Simulation summary

DFT-PBE predicts that Sn2Si2SO7 [Cm] has an effective mass of electrons of 0.32 m0.
RPBE predicts that InN$_5$Sc$_2$Y$_2$ [R3m] has an effective mass of electrons of 0.34 m0.
GLLB-SC gives Zn2STe [R3m] (+0.8% biaxial strain in the (0001) plane) an effective mass of electrons of 0.16 m0.
DFT-PBEsol gives C$_4$SiSn$_3$ [P$\bar{4}$3m] (biaxial ε$_∥$ = -0.5%, (001) plane) (remark: doubtful: the k-points may have missed a band edge, or a crossing of bands) an effective mass of electrons of 0.45 m0.
DFT-PBE predicts that InN$_4$Sc$_2$Y [R3m] (+1.5% (0001) biaxial strain, out-of-plane dimension fixed) has an effective mass of electrons of 0.44 m0.
r²SCAN+D3(BJ) predicts that BeBrCl [Ima2] (uniaxially strained by +1% along [001]) has an effective mass of electrons of 0.55 m0.
LDA+U gives HfO$_4$V [P$\bar{4}$m2] (remark: doubtful: the gap is so narrow that the bands may be inverted) an effective mass of electrons of 0.73 m0.
DFT-PBEsol predicts that orthorhombic tridymite (O$_2$Si) [C222$_1$] (+4.5% strain along [010], no Poisson relaxation) has an effective mass of electrons of 0.56 m0. When O2Si (amorphous) is measured, the electron mass is 0.5 m_e (film, tunnelling effective mass, thermally grown thin oxide, Fowler-Nordheim tunnelling).
DFT (LDA) gives Ag$_3$Cu$_3$N$_2$ [P$\bar{4}$m2] (uniaxially strained by +0.75% along [110]) an effective mass of electrons of 0.62 m0.
DFT (LDA) predicts that Cl$_2$KNa [P$\bar{3}$m1] (biaxial ε$_∥$ = -0.75%, (0001) plane) has an effective mass of electrons of 0.40 m0.
GFN1-xTB (tight binding) gives GeN$_8$Si$_5$ [Pm] (biaxial ε$_∥$ = -3%, (001) plane) an effective mass of electrons of 0.78 m0.
DFT-PBEsol gives BaHf$_2$O$_6$Sn [Pmm2] (biaxial ε$_∥$ = +1.6%, (001) plane) (remark: doubtful) an effective mass of electrons of 0.89 m0.